Computed values

[PBEsol on r²SCAN geometries] MoN (molybdenum nitride) [Pnma], interstitial Os (Os_{i}) diffusion, cell edges ordered b < c < a (remark: not checked against measurements; the perfect host can distort, which makes this less sure): migration energy along [010] = 3.21 eV, activation energy for migration within the (100) plane = 3.48 eV, 3D migration barrier = 3.79 eV, dissolution energy of Os at the rate-limiting saddle point (reference: bulk osmium) = 11.22 eV